According to r²SCAN, the (110) facet of triiron aluminide (#225) (top layer Fe3Al, then Fe3Al) has an on-site magnetic moment μ of the outermost Fe atoms of 2.87 μ_B. According to r²SCAN, the (100) facet of titanium vanadium nitride Ti7VN8 (#225) (top layer Ti3VN4, then Ti4N4) has a workfunction of 2.84 eV. According to HSE, a titanium substitutional on magnesium adjacent to a lithium substitutional on magnesium in magnesia (#225) has a (+/0) CTL above the VBM of 3.54 eV, a (+/0) CTL below the CBM of 3.00 eV, a (0/−) CTL above the VBM of 5.41 eV and a (0/−) CTL below the CBM of 1.13 eV. According to HSE, a scandium self-interstitial in yttrium scandium oxide Y3ScO6 (#148) (remark: further charges may be stable) has a ZPL position for hole capture by a center of charge +2 of 4.28 eV, a dFC (hole capture, initial charge state +2) of 1.33 eV, an average phonon energy for hole capture in charge state +2 of 52 meV, a lower limit of the Huang-Rhys parameter for hole capture at q = +2 of 25.7, a classical NMP hole-capture barrier (initial charge state +2) of 1.64 eV and a free-to-bound emission peak (radiative hole capture, initial q = +2) of 2.95 eV. According to r²SCAN, the (101) surface of Ga2GeO5 (Pnnm) (ending in O over O and GaGe) has a displacement of surface oxygen atoms away from the middle of the slab of 0.08 angstrom. At the r2SCAN with HSE06 band edges level, a fluorine substitutional on oxygen in bismuth tantalum oxide Bi7Ta3O18 (#1) (Wyckoff site 1a, (x, y, z) = (0.32, 0.47, 0.93), atomic chemical potentials minimizing the defect formation energy) shows a formation energy (EF = Eg/2) of -0.12 eV. According to r²SCAN, the (001) facet of Mg-Pd-In compound Mg3Pd4In (#139) (top layer half a layer of MgIn, then 2 Pd) has a surface energy γ of 1.52 J/m². At the HSE level, Mg on Al's site in BeAl2SiN4 (I-42m) (remark: further charges may be stable) shows a (0/−) CTL above the VBM of 0.94 eV and a (0/−) CTL below the CBM of 3.75 eV. At the r²SCAN level, a random alloy of Ba2Sn0.5Zr0.5O4 (I4/mmm) shows a formation energy of -3.00 eV atom⁻¹. At the r²SCAN level, a neutral chromium vacancy in Mo-Cr-Mn-Al compound MoCr2MnAl2 (#99) (1a position, fractional coordinates 0, 0, 0.36, chromium-rich environment) shows a formation energy without structural relaxation of 1.61 eV and a total magnetic moment change ΔM of 2.5 μ_B. At the r2SCAN+rVV10 with HSE06 band edges level, antisite tellurium on the cadmium sublattice in ordered Mg0.75Cd0.25Te (#215) shows a number of unpaired spins in charge state +2 of 0.00, a number of unpaired spins in charge state +1 of 1, a number of unpaired spins in charge state 0 of 0.00, a number of unpaired spins in charge state -1 of 1 and a number of unpaired spins in charge state -2 of 0.00. According to r²SCAN, the (0001) facet of Tb-Pd-Al compound TbPdAl (#189) (top layer Tb3Pd, then Pd2Al3) has a workfunction of 3.40 eV.